First-principles data

Task: estimate the ensemble Monte Carlo (on r2SCAN's valleys corrected by HSE06) result for Cd2GeS4 (I-4) (bands: hse06, direction: fastest, kelvin: 300, field: 20, length: 50).
Answer: electron peak velocity v_peak 1.49 10⁷ cm/s, electric field to reach 90% of the maximum electron drift velocity 61 kV/cm, electron peak-velocity field 83 kV/cm, electron velocity roll-off from the peak field Ep to 2E_p 26 %, electron drift velocity vd at E = 20 kV/cm 0.523 10⁷ cm/s and average electron energy at 20 kV/cm 0.047 eV

Q: What does ensemble Monte Carlo (on r2SCAN's valleys corrected by HSE06, with an input set by hand) give for InNbO4 (indium orthoniobate) (P2/c) (bands: hse06, direction: fastest, kelvin: 300, field: 300, length: 50, height: 0.6) (remark: with an input chosen by hand, with couplings borrowed from higher states)?
A: The electron peak velocity v_peak is 1.26 10⁷ cm/s, the electric field to reach 90% of the maximum electron drift velocity is 1100 kV/cm, the electron velocity roll-off from the peak field Ep to 2E_p is 20 %, the electron drift velocity vd at E = 300 kV/cm is 0.64 10⁷ cm/s, the average electron energy at 300 kV/cm is 0.055 eV and the transient electron drift velocity averaged over the initial 50 nm at 300 kV/cm is 0.63 10⁷ cm/s.

Task: estimate the ensemble Monte Carlo (on r2SCAN's valleys corrected by HSE06) result for Rb2GeSe3 (C2/m) (remark: with the atoms held under strain).
Answer: electron peak velocity v_peak 0.47 10⁷ cm/s, electric field to reach 90% of the maximum electron drift velocity 440 kV/cm, Monte Carlo electron mobility along the field 12 cm²/(V s), average electron energy at 20 kV/cm 0.041 eV, transient electron drift velocity averaged over the initial 50 nm at 20 kV/cm 0.02 10⁷ cm/s and electron drift velocity vd at E = 20 kV/cm 0.0245 10⁷ cm/s